First-principles data

At the DFT (r2SCAN) level, B₅C₆N₅ [Cc] shows an average volume per atom of 9.3 Å³/atom.
According to hybrid DFT (HSE06), LaNdO₃ [P3m1] (remark: 4f levels left out) has a calculated electronic band gap of 5.32 eV.
According to DFT (r2SCAN), the (214̄) Ag₅CuV₂O₈ surface [P1] has a specific surface energy of 0.50 J/m2.
At the HSE06+D3 level, CsMg₂SbTe [P3̄m1] shows a calculated electronic band gap of 1.56 eV.
At the DFT (r2SCAN) level, FeNiPt [Cmcm] shows a ΔHf of -0.23 eV atom⁻¹.
At the r²SCAN+rVV10 level, the (101) surface of Sb(N3)3 [P-1] shows a specific surface energy of 0.22 J/m2.
According to r²SCAN+rVV10, bilayer ruthenate Ca₃Ru₂O₇ has an average volume per atom of 12.0 Å³/atom.
At the r²SCAN+rVV10 level, Mo₂Zn₂C [P3̄m1] shows a density ρ of 8.31 g cm⁻³, a decomposition energy ΔEd (compound minus competing phases) of 103 meV/atom, an energy of cohesion of 4.64 eV atom⁻¹ and an electronic density of states at the Fermi level N(EF) of 0.54 per eV per atom.
At the DFT (r2SCAN) level, KC₂Sb [Cmcm] shows a net spin moment of 0.00 Bohr magnetons per atom.
At the r²SCAN+U level, ScV₃O₉ [C2/m] shows a ΔHf of -2.62 eV atom⁻¹.
According to DFT (r2SCAN), Tl4Cu3CdF12 [Im-3] has a net spin moment of 0.15 Bohr magnetons per atom.
At the DFT (r2SCAN) level, GaSbO₃ [R3̄] shows a ΔHf of -1.73 eV atom⁻¹.
According to HSEsol, CsPb₂₆Se₂₆F [R3m] has a net spin moment of 0.00 Bohr magnetons per atom.
According to DFT (r2SCAN), the (111) surface of Mo3B2 [P4/mbm] has a specific surface energy of 3.07 J/m2.
According to DFT (r2SCAN), Ba8SrMg3Si6O24 [P31m] (no spin) has a density ρ of 5.08 g cm⁻³ and an energy of cohesion of 6.04 eV atom⁻¹.
According to DFT (r2SCAN), Ti₃Au₃C₂ [R3̄m] has a ΔHf of -0.68 eV atom⁻¹.